1. Ba2Ag2AsSb (P-6m2): HSE06 energy of formation -0.9 eV/atom
2. intermetallic Ta6Cd3Ag (Amm2): SCAN+rVV10 (remark: doubtful: it includes the strain energy of another functional's geometry) energy of formation 0.2 eV/atom
3. titanium zirconium bismuth antimonide Ti4Zr4BiSb3 (Amm2): PET-OMat-S (machine-learned potential) energy of formation -0.4 eV/atom
4. barium platinum oxide Ba3PtO4 (I4/mmm): r2SCAN energy of formation -2.3 eV/atom